PBEsol predicts that TaSiAs [P4/nmm] has a density of states within about 0.2 eV of the Fermi level of 0.243 states/eV per atom, a shear modulus (Hill average) of 111.1 GPa, a Young's modulus (Hill average) of 275.0 GPa, an elastic constant C11 of 297.0 GPa, an elastic constant C12 of 119.6 GPa and an elastic constant C13 of 96.37 GPa.